Computed values

When Nd2Ti2O5S2 (space group I4/mmm) is calculated with HSE06, the ni at 900 K is 6.7e+14 cm^-3.
We ran HSE06 on Sm3AlC (samarium aluminum carbide) (space group Pm-3m, cubic) and found that its ni at 300 K is 1.2e+20 cm^-3, its ni at 600 K is 2.4e+20 cm^-3 and its ni at 900 K is 4.1e+20 cm^-3.
When InS (space group P63/mmc) is calculated with r2SCAN + spin-orbit coupling, the ni at 600 K is 8.3e+13 cm^-3.
When Sr2CaPN (space group P4/mmm, tetragonal) is calculated with HSE06 + spin-orbit coupling, the ni at 600 K is 7e+14 cm^-3.
When Sr3GaP3 (strontium gallium phosphide) (space group Cmce, orthorhombic) is calculated with HSE06 + spin-orbit coupling, the ni at 600 K is 9.1e+13 cm^-3.
When ordered CdTe0.2S0.8 (space group I-4m2, tetragonal) is calculated with HSE06 + spin-orbit coupling, the ni at 600 K is 1.6e+14 cm^-3.
We ran r2SCAN + spin-orbit coupling on La2AgCuO2S2 (space group P-4m2, tetragonal) and found that its ni at 900 K is 9.9e+14 cm^-3.
We ran HSE06 + spin-orbit coupling on CaAuP (space group P63/mmc) and found that its ni at 300 K is 9.4e+18 cm^-3, its ni at 600 K is 2.6e+19 cm^-3 and its ni at 900 K is 5.6e+19 cm^-3.
When C14H12CdN8S2 (space group P-1, triclinic) is calculated with r2SCAN + spin-orbit coupling (remark: The holes are so heavy that they may hop rather than move in bands, which the calculation assumes), the ni at 900 K is 3.5e+15 cm^-3.
We ran HSE06 + spin-orbit coupling on anti-K2NiF4-type Sr4Sb2O and found that its ni at 600 K is 4.6e+13 cm^-3.
We ran HSE06 + spin-orbit coupling on BiSeI (space group Pnma) and found that its ni at 600 K is 3.8e+14 cm^-3.
We ran HSE06 + spin-orbit coupling on tungsten diselenide (WSe2) (space group P-6m2, hexagonal) and found that its ni at 600 K is 9.4e+13 cm^-3.
We ran HSE06 + spin-orbit coupling on Ba4Bi3SbO12 (space group C2/m) and found that its ni at 600 K is 2.2e+14 cm^-3.
When orthorhombic perovskite barium hafnium sulfide is calculated with HSE06 + spin-orbit coupling, the ni at 900 K is 7e+14 cm^-3.
We ran r2SCAN + spin-orbit coupling on Sr4ZrN4 (strontium zirconium nitride) (space group P-1, triclinic) (remark: The undoped crystal's own electrons and holes change the coefficient by 10 μV/K or more up to 10¹⁸ per cm³ at 900 K, and the second set's often at heavier doping and lower temperature too. Those values hang on the gap, and on giving electrons and holes the same relaxation time. r2SCAN usually makes a gap too narrow. HSE06 gives these bands a gap of 1.76 eV) and found that its ni at 600 K is 4.4e+14 cm^-3.
When C8H6CdCl2N4 (space group Cmcm, orthorhombic) is calculated with r2SCAN + spin-orbit coupling, the ni at 900 K is 1.5e+15 cm^-3.
We ran HSE06 + spin-orbit coupling on Ca3Cu2Zn2P4 (calcium copper zinc phosphide) (space group P-3m1, trigonal) and found that its ni at 300 K is 8.8e+13 cm^-3.
We ran HSE06 + spin-orbit coupling on Ca3Ge2P4 (space group P21/c, monoclinic) and found that its ni at 600 K is 1.1e+14 cm^-3.